r2SCAN+rVV10 gives Pt(001) on V2O5(001) (shcherbinaite structure) an equilibrium interface separation d$_{eq}$ of 1.94 angstrom.
r²SCAN gives crystalline Nb$_3$TiN$_4$ deposited on HfO$_2$, with 7 O/nm² at the interface (remark: a learned potential made the glass; this method failed its lab check) a WF_eff of 5.418 eV.
r²SCAN gives crystalline NiRh on amorphous HfO2 with 2 O/nm² between them (remark: a learned potential made the glass) a work function Φ of the detached electrode of 5.548 eV and an unrelaxed W$_{sep}$ of 1.709 J/m².
r2SCAN+rVV10 predicts that Pm$\bar{3}$m TiTc(100) on top of Fm$\bar{3}$m HoS(100) has an ideal work of separation of 2.47 J/m², a minimum distance across the interface d$_{min}$ of 2.41 angstrom and a junction contact potential of 1.94 eV.